PBEsol gives a (11-20)-oriented surface of ordered YSc0.5In0.5N2 (#166) (5.0 Å slab) a CBM depth below vacuum of 3.07 eV.
optB88-vdW predicts that a (100)-oriented surface of Ga2Ta3 (#127) (3.4 Å slab) has an average DOS within approximately ±0.2 eV of the Fermi level of 1.010 states/eV per atom.
LDA predicts that diiron arsenide (Fe2As) (#129) has a total magnetic moment per atom of 0.98 μ_B/atom.
RPBE predicts that a (110) film of SiO2 (about 9 Å thick, with Se for the outermost O) has a WF of 3.23 eV.
PET-OMat-S+D3(BJ) (machine-learned potential) gives a nanosheet of ordered InSe0.5S0.5 (#186) (layer count 2) a cleavage energy of 0.32 J m-2.
PBE gives Cu_{Al}[0] in NiCuAl2 (#123) (32-atom supercell, referenced to the pure elements) a formation enthalpy of 0.44 eV.
AM05 gives a (11-20)-oriented surface of cesium oxide (Cs2O) (#166) (8.5 Å slab) an ionization energy of 1.37 eV.
HSE06@PBE predicts that a nanosheet of ordered Sb2Se1.5Te1.5 (#6) (1L) (remark: doubtful) has a CBM depth below vacuum of 4.42 eV.
In experiments on RbCl (Fm-3m), the band gap is 8.2 eV (rocksalt, 80 K, direct, Γ15(3/2)-Γ1 interband threshold, optical absorption). PBEsol gives rocksalt rubidium chloride (#225) a computed VBM–CBM gap of 4.89 eV.
r²SCAN+D3(BJ) gives Nb_{Mo} (next to 6 S) in MoSSe (#187) (site fraction 1/8) a cell parameter a of 3.261 Å, a c of 12.51 Å, a mean distance between the dopant and its 6 nearest neighbours of 2.451 Å and a ΔV_atom/V_atom of 0.406 %.
SevenNet-l3i5+D3(BJ) (machine-learned potential) gives a (11-20)-oriented surface of zinc germanium nitride (ZnGeN2) (#160) (8.1 Å slab) an E_surf of 1.54 J m-2.
PBE predicts that a (010)-oriented surface of CoAuSi2 (#31) (11.0 Å slab) has a WF of 4.80 eV.
PBEsol predicts that C_{N} (site 1 of 3) in ordered Hf0.2Zr0.8N (#12) (site fraction 1/15) has a substitutional energy of 1.80 eV.
PBE+D3 gives the (111) surface of diamond-cubic Ge (Fd-3m) (16.3 Å film, hydrogen-capped) a CBM depth below vacuum of 4.16 eV.
PBEsol predicts that a (010)-oriented surface of TaAl (#65) (6.3 Å slab) has an average DOS within approximately ±0.2 eV of the Fermi level of 0.641 states/eV per atom.
PBE+rVV10L predicts that V_{In}[0] in ordered Ti2In0.5Al0.5C (#187) (32 atoms per supercell) has an average DOS within approximately ±0.4 eV of the Fermi level of 0.484 states/eV per atom.